formula; symmetry; system; theory; remark; ΔE_sub [eV]
Y3ScAl4; P4/mmm; Zn_Al (8-fold site), 1 in every 16 substituted; HSE06; -; 0.0
Pd2InSb; P-6m2; Bi_Sb, 1 in every 8 substituted; rMS-RPBEl; -; 0.4
purple gold (AuAl2); -; Ta_Al, 1 in every 32 substituted; r2SCAN+SOC; doubtful: it includes the strain energy of another functional's geometry; 1.7
Cd2SnO4; Pbam; Li_Cd, 1 in every 8 substituted; PBEsol; -; 0.1
TaPd; P4/nmm; Al_Ta, 1 in every 16 substituted; r2SCAN; -; -0.8
Ca2VN3; Cmc21; Mo_V, 1 in every 6 substituted; r2SCAN; -; 1.9
SnGe2Si5; Amm2; Ga_Sn, 1 in every 4 substituted; r2SCAN+SOC; doubtful: it includes the strain energy of another functional's geometry; -0.2
Zr3TiWSi3; P-6c2; Sc_Zr, 1 in every 12 substituted; PET-MAD-S 1.6 (machine-learned potential); -; 0.1